Computed values

DFT-HSE06 gives an In–Be defect pair (InGa–BeGa) in gallium mononitride (charge 0, spin 1/2, about C1 symmetry, nucleus: Ga with 4 N at 1.93 to 1.96 Å, 1.94 Å from the atom with the most spin) a nuclear quadrupole coupling constant (NQCC) of gallium-69 of 14.5 MHz, an asymmetry parameter η of 0.20, a ∫(ρ↑ − ρ↓) dV over the atom's Voronoi cell of -0.005 electrons, a s-orbital spin population in the atom's PAW sphere of -0.005 electrons, a p-orbital spin population in the atom's PAW sphere of -0.010 electrons and an integrated d spin density inside the atomic PAW sphere of 0.009 electrons.

DD-PBE0 on HSE06 geometries predicts that a vacancy–Li defect pair (VO–LiGa) in monoclinic gallia (charge +2, spin 1, on the Ga site with 4 O at a mean 1.84 Å and the O site with 3 Ga at a mean 1.91 Å, about Cs symmetry, nucleus: Ga with 6 O at 1.94 to 2.12 Å, 3.45 Å from the atom with the most spin, mean of 2 alike) has a nuclear quadrupole coupling constant (NQCC) of gallium-69 of -20.2 MHz and a ∫(ρ↑ − ρ↓) dV over the atom's Voronoi cell of -0.001 electrons.